Within ωB97X-D3(BJ), the activated complex through which SiHCl$_{3}$ and In(CH$_{3}$)$_{3}$ exchange ligands in the gas phase to form SiCl$_{3}$CH$_{3}$ and InH(CH$_{3}$)$_{2}$ (singlet reaction channel) is found to have a bond-forming In···H distance of 2.03 Å and a Mayer bond order (MBO) of the In–H bond being formed of 0.20.